Calculated properties

When Hf2MnOs (Fm-3m) is calculated with r2SCAN, the largest atomic moment is 3.78 μB, the magnetisation is 0.29 T and the size of the spin polarisation at Fermi level is 1 %.

When Ca4Ga2As2S3 (R-3m) is calculated with r2SCAN, the energy of formation is -1.69 eV per atom.

We ran r2SCAN on Sr3LaH9 (Pm-3m) and found that its calculated band gap is 0.10 eV.

We ran HSE06 on IrSbTe (P2_13) and found that its calculated least direct gap is 1.60 eV and its calculated band gap with spin-orbit coupling is 1.18 eV.

When MgAl2Te4 (I-4) is calculated with r2SCAN+rVV10, the energy of formation is -0.69 eV per atom.

When HfTaSi (Pnma) is calculated with r2SCAN, the energy of formation is -0.74 eV per atom.

When Ti3Te2S4 (P-3m1) is calculated with r2SCAN+rVV10, the energy of formation is -1.25 eV per atom.

When Sc3Hf2TiC4 (P-3m1) is calculated with r2SCAN, the volume is 14.9 Å³ per atom.

We ran r2SCAN, from the Fermi surface on HfFeAl (Imma) and found that its mean plasma frequency is 3.90 eV.

When Ag2AuSn (Pmmn) is calculated with PBEsol, the density is 12.09 g/cm³, the energy above competing phases is 14 meV/atom and the states at Fermi level is 0.30 per eV per atom.

When Zr3O3N2 (Cm) is calculated with r2SCAN, the bulk modulus is 188 GPa.

We ran r2SCAN+rVV10 on PaCu2As2 (C2/m) and found that its density is 9.10 g/cm³, its energy above competing phases is 72 meV/atom, its cohesive energy is 4.79 eV/atom and its states at Fermi level is 0.31 per eV per atom.

When the (0001) facet of Rb2Zr4O3N3 (P3m1) is calculated with r2SCAN, the surface energy is 0.22 J/m².

When CsTi6W6N15 (P-31m) is calculated with r2SCAN, the energy of formation is -1.05 eV per atom.

We ran r2SCAN on Be2Si2AsP3 (C2) and found that its bulk modulus is 96 GPa.

We ran r2SCAN on Cs6K2BaTi2O9 (P-1) and found that its net moment is 0.00 μB per atom.

We ran r2SCAN on RbSc2Ti3N6 (P6_3/mmc) and found that its density is 4.86 g/cm³, its energy above competing phases is 14 meV/atom, its cohesive energy is 6.02 eV/atom and its states at Fermi level is 0.11 per eV per atom.

When Cs6CaGe8 (Pa-3) is calculated with HSE06, the calculated least direct gap is 2.29 eV and the calculated band gap with spin-orbit coupling is 2.22 eV.

We ran HSE06 on ordered Mg0.5Zn0.5F2 (Cmmm) and found that its calculated least direct gap is 7.62 eV.

When 4H-SiC is calculated with r2SCAN+rVV10, the density-of-states mass of the electrons is 0.76 mₑ, the density-of-states mass of the holes is 2.30 mₑ, the electrons' least distance to the next band, among the states near their edge is 0.11 eV, the electron mass in the lightest direction is 0.34 mₑ, the electron mass in the heaviest direction is 0.38 mₑ and the distance from the electrons' edge to the other spin's is 0.00 eV. As measured, SiC (P63mc) has an electron mass of 0.36 m_e (4H, 300 K).

When HfSn2O6 (Pmma) is calculated with r2SCAN, the volume is 12.3 Å³ per atom.

When Ti7Ta2O7N2 (Amm2) is calculated with r2SCAN, the density is 7.36 g/cm³, the energy above competing phases is 42 meV/atom, the cohesive energy is 6.81 eV/atom and the states at Fermi level is 0.09 per eV per atom.

We ran HSE06 on NaLaTa2O7 (Imma) and found that its calculated band gap is 3.29 eV.

We ran r2SCAN on SnB4O7 (P-1) and found that its net moment is 0.00 μB per atom.